Calculated properties

According to PBEsol ΔSCF on r2SCAN geometries, a Zr atom (bonded to 6 O at 2.04 to 2.45 Å and 1 Pt at 2.81 Å; 2.8 Å into the amorphous ZrO2 from the electrode's outer plane) in a stack of Pt/a-ZrO2/Pt junction with (111)-oriented electrodes (remark: atoms' shifts narrowly missed their lab check; one small model of the interface; the shift's zero is unsure by a few tenths of an eV) has a core-level Zr 3d binding-energy shift (relative to the mean line 3 to 5.5 Å from the metal in the amorphous ZrO2) of 0.02 eV, an initial-state part of the Zr 3d shift (relative to the mean line 3 to 5.5 Å from the metal in the amorphous ZrO2) of 0.52 eV and a final-state (screening) part of the Zr 3d shift (relative to the mean line 3 to 5.5 Å from the metal in the amorphous ZrO2) of -0.50 eV.
At the HSE06 ΔSCF on r2SCAN geometries level, a Sc(Zr) center in monoclinic ZrO2 (charge -1, atom: Zr with 7 O at 2.01 to 2.30 Å, 3.9 Å from the defect) (remark: such values missed their lab check, which had only other elements) shows a core-level Zr 3d binding-energy shift (relative to the perfect crystal) of -0.26 eV.
According to PBEsol ΔSCF on r2SCAN geometries, the V(O)–Al(Zr) center in HfZrO4 (#7) (polar orthorhombic phase, Hf and Zr in alternate (001) planes, charge -1, on the O site with 2 Hf at 2.12 to 2.24 Å and 2 Zr at 2.15 to 2.26 Å, atom: Zr with 6 O at 2.06 to 2.27 Å, 2.1 Å from the defect) (remark: such values missed their lab check, which had only other elements) has a core-level Zr 3d binding-energy shift (relative to the perfect crystal) of -1.36 eV.
According to r2SCAN ΔSCF on HSE06 geometries, a Zr atom (bonded to 6 O at 2.05 to 2.46 Å; 2.1 Å from the defect's centre; 3.6 Å into the orthorhombic Hf0.5Zr0.5O2 from the interface) at an O vacancy (charge -2; 1.8 Å into the orthorhombic Hf0.5Zr0.5O2 from the interface) in a stack of Hf0.5Zr0.5O2 (orthorhombic, (100) orientation) on SiO2 (amorphous) (remark: atoms' shifts narrowly missed their lab check; one small model of the interface; the alloy is an ordered stand-in) has a core-level Zr 3d binding-energy shift (relative to the same atom without the defect) of -2.36 eV.
According to r2SCAN ΔSCF on HSE06 geometries, a Zr atom (bonded to 5 O at 1.97 to 2.29 Å; 2.1 Å from the defect's centre; 0.4 Å into the amorphous ZrO2 from the interface) at an O vacancy (charge 0; 0.3 Å into the amorphous Al2O3 from the interface) in a stack of ZrO2 on Al2O3 (both amorphous) (remark: atoms' shifts narrowly missed their lab check; one small model of the interface) has a core-level Zr 3d binding-energy shift (relative to the mean line inside the amorphous ZrO2 without the defect) of -0.85 eV.
According to PBEsol ΔSCF on r2SCAN geometries, a Zr atom (bonded to 8 O at 2.07 to 2.50 Å; 4.0 Å from the defect's centre; 3.1 Å into the monoclinic ZrO2(010) from the electrode's outer plane) at C on O's site (0.8 Å outside the electrode's outer plane) in a stack of TiN(001)/m-ZrO2(010)/TiN(001) stack with 5.5 extra O atoms per nm² (remark: atoms' shifts narrowly missed their lab check; one small model of the interface; includes a wider rearrangement of the stack; atoms move off their sites; a final state screened by an electron from the metal, up to 1 eV under the poorly screened one; the shift's zero is unsure by a few tenths of an eV) has a core-level Zr 3d binding-energy shift (relative to the mean line 3 to 5.5 Å from the metal in the monoclinic ZrO2(010) without the defect) of 0.17 eV, an initial-state part of the Zr 3d shift (relative to the mean line 3 to 5.5 Å from the metal in the monoclinic ZrO2(010) without the defect) of 0.46 eV and a final-state (screening) part of the Zr 3d shift (relative to the mean line 3 to 5.5 Å from the metal in the monoclinic ZrO2(010) without the defect) of -0.29 eV.
At the r2SCAN ΔSCF level, a Zr atom (bonded to 6 O at 2.02 to 2.16 Å; 3.4 Å from the defect's centre; 3.0 Å into the orthorhombic Hf0.5Zr0.5O2 from the electrode's outer plane that the polarization points towards) at Cl on O's site (1.5 Å into the orthorhombic Hf0.5Zr0.5O2 from the electrode's outer plane that the polarization points towards) in a stack of o-phase Hf0.5Zr0.5O2 with W(001) top and bottom electrodes and 6.0 added O per nm² (remark: atoms' shifts narrowly missed their lab check; one small model of the interface; the stack has a lower, rebuilt form; includes a wider rearrangement of the stack; without the defect, a final state screened by an electron from the metal, up to 1 eV under the poorly screened one; a final state screened by an electron from the metal, up to 1 eV under the poorly screened one) shows a core-level Zr 3d binding-energy shift (relative to the same atom without the defect) of 0.27 eV.
At the PBEsol ΔSCF on r2SCAN geometries level, the Zr(Si)–C(Si) center in quartz (SiO2) (#154) (charge 0, atom: Zr with 4 O at 1.93 to 1.97 Å, part of the defect) (remark: such values missed their lab check, which had only other elements) shows a core-level Zr 3d binding-energy shift (relative to Zr on Si's site at charge 0) of 0.16 eV.
At the PBEsol ΔSCF on HSE06 geometries level, a Zr atom (bonded to 7 O at 2.06 to 2.25 Å; 6.3 Å into the monoclinic ZrO2 from the interface) in a stack of m-ZrO2(001)/a-SiO2 heterostructure (remark: atoms' shifts narrowly missed their lab check; one small model of the interface) shows a core-level Zr 3d binding-energy shift (relative to the mean line inside the monoclinic ZrO2) of -0.06 eV, an initial-state part of the Zr 3d shift (relative to the mean line inside the monoclinic ZrO2) of -0.07 eV and a final-state (screening) part of the Zr 3d shift (relative to the mean line inside the monoclinic ZrO2) of 0.01 eV.
At the PBEsol ΔSCF on r2SCAN geometries level, the V(O)–Zr(Hf) center in baddeleyite-type HfO2 (charge 0, on the O site with 4 Hf at 2.14 to 2.25 Å, atom: Zr with 6 O at 2.05 to 2.25 Å, part of the defect) (remark: such values missed their lab check, which had only other elements) shows a core-level Zr 3d binding-energy shift (relative to Zr on Hf's site at charge 0) of -0.88 eV.
According to r2SCAN ΔSCF on HSE06 geometries, a Zr atom (bonded to 6 O at 2.02 to 2.45 Å; 4.8 Å into the amorphous ZrO2 from the SiO2/ZrO2 interface nearest the channel's upper face) in a stack of ZrO2/SiO2 on Si(001) (remark: atoms' shifts narrowly missed their lab check; one small model of the interface; a final state kept from drawing electrons into an empty level) has a core-level Zr 3d binding-energy shift (relative to the mean line inside the amorphous ZrO2) of 0.18 eV.
At the PBEsol ΔSCF on HSE06 geometries level, a Zr atom (bonded to 6 O at 1.97 to 2.21 Å; 4.9 Å into the amorphous Hf0.5Zr0.5O2 from the SiO2/Hf0.5Zr0.5O2 interface nearest the channel's upper face) in a stack of film of Hf0.5Zr0.5O2 on SiO2-covered Si(001) (remark: atoms' shifts narrowly missed their lab check; one small model of the interface; a final state kept from drawing electrons into an empty level) shows a core-level Zr 3d binding-energy shift (relative to the mean line inside the amorphous Hf0.5Zr0.5O2) of -0.03 eV, an initial-state part of the Zr 3d shift (relative to the mean line inside the amorphous Hf0.5Zr0.5O2) of 0.00 eV and a final-state (screening) part of the Zr 3d shift (relative to the mean line inside the amorphous Hf0.5Zr0.5O2) of -0.03 eV.